First-principles data

| Compound | System | Method | Remark | Initial-state Ga 1s binding-energy shift (relative to its element's mean in the defect-free film) [eV] | Initial-state Ga 1s binding-energy shift (relative to the same atom without the defect) [eV] |
|---|---|---|---|---|---|
| low-density non-crystalline InGaZnO<sub>4</sub> (mass density 5.53 g/cm³) | Ga atom (bonded to 4 O; 3.32 Å from the defect) at interstitial H (charge +1; as a hydroxyl; nearest metals Ga at 2.5 Å, In at 2.7 Å, In at 2.7 Å, In at 2.8 Å and Zn at 3.1 Å) | DFT-r2SCAN | not checked against measurements; a learned potential made the glass; without the cell's charged background, about 0.2 eV higher per unit of positive charge; with the core hole its sign may differ | -0.16 | -0.11 |
| amorphous oxide with a metal composition of In:Ga:Zn = 1:3:2 | Ga atom (bonded to 5 O; 3.48 Å from the defect) at an O vacancy holding two H (charge 0; as two H on metals; the missing O was bonded to 1 Ga and 3 Zn; nearest metals Ga at 1.8 Å, Zn at 2.0 Å, Zn at 2.2 Å, Zn at 2.2 Å and Ga at 3.0 Å) | DFT-r2SCAN | not checked against measurements; a learned potential made the glass; with the core hole its sign may differ | 0.15 | 0.18 |
| amorphous-phase Ga<sub>2</sub>O<sub>3</sub> | Ga atom (bonded to 4 O; 2.65 Å from the defect) at an O vacancy holding one H (charge -1; as H on metal; the missing O was bonded to 3 Ga; nearest metals Ga at 1.6 Å, Ga at 1.6 Å, Ga at 2.1 Å, Ga at 3.3 Å and Ga at 3.4 Å) | DFT-r2SCAN | not checked against measurements; a learned potential made the glass; metals trap two of the electrons, and in HSE06 such forms are almost never as stable as charge +1; without the cell's charged background, about 0.2 eV higher per unit of positive charge; with the core hole its sign may differ | -0.09 | -0.05 |
| amorphous In-Ga-Zn oxide (In:Ga:Zn = 2:1:2) | Ga atom (bonded to 5 O; 3.41 Å from the defect) at interstitial H (charge -1; as H on metal; nearest metals Zn at 1.8 Å, In at 1.9 Å, Zn at 2.4 Å, In at 3.3 Å and Zn at 3.4 Å) | DFT-r2SCAN | not checked against measurements; a learned potential made the glass; usually not the lowest form at this charge; without the cell's charged background, about 0.2 eV higher per unit of positive charge; with the core hole its sign may differ | -0.45 | -0.20 |
| amorphous oxide with a metal composition of In:Ga:Zn = 1:2:1 | Ga atom (bonded to 4 O; 3.93 Å from the defect) at an O vacancy (charge +2; the missing O was bonded to 3 In; nearest metals In at 2.3 Å, In at 2.5 Å, In at 2.7 Å, Ga at 3.3 Å and Ga at 3.9 Å) | DFT-r2SCAN | not checked against measurements; a learned potential made the glass; without the cell's charged background, about 0.2 eV higher per unit of positive charge; with the core hole its sign may differ | 0.30 | 0.26 |
| amorphous oxide with a metal composition of In:Ga:Zn = 1:4:1 | Ga atom (bonded to 5 O; 3.09 Å from the defect) at an O vacancy holding one H (charge -1; as H on metal; the missing O was bonded to 1 In and 2 Ga; nearest metals Ga at 1.7 Å, In at 1.8 Å, Ga at 2.3 Å, Ga at 3.2 Å and Ga at 3.3 Å) | DFT-r2SCAN | not checked against measurements; a learned potential made the glass; metals trap two of the electrons, and in HSE06 such forms are almost never as stable as charge +1; without the cell's charged background, about 0.2 eV higher per unit of positive charge; with the core hole its sign may differ | -0.40 | 0.02 |